Calculated properties

monoclinic Si2SeO3 (space group C2, monoclinic)
functional: DFT (PBEsol)
mean atomic volume: 17.6 Å³/atom

cubic Zn2FeH6 (zinc iron hydride) (space group Fm-3m, cubic)
functional: DFT (r2SCAN)
mean atomic volume: 6.7 Å³/atom

trigonal W3RuN4 (tungsten ruthenium nitride) (space group P-3m1, trigonal)
functional: DFT (r2SCAN)
mean atomic volume: 10.1 Å³/atom

trigonal Ga2NAs (space group P3m1, trigonal), -1% biaxial strain in the (0001) plane
functional: DFT-LDA
mean atomic volume: 15.9 Å³/atom

trigonal B3GaP4 (space group P3m1, trigonal)
functional: GFN1-xTB (tight binding)
mean atomic volume: 14.5 Å³/atom

BaIrNiCu (space group R3m), +0.8% biaxial strain in the (0001) plane
functional: HISS
mean atomic volume: 21.0 Å³/atom

cubic Mg2GeSe4 (space group Fd-3m, cubic), at 1.5 GPa
functional: DFT (r2SCAN)
mean atomic volume: 22.5 Å³/atom

hexagonal Mg-Pt-Ga compound Mg6PtGa2 (space group P-62m, hexagonal)
functional: DFT (PBEsol)
mean atomic volume: 18.9 Å³/atom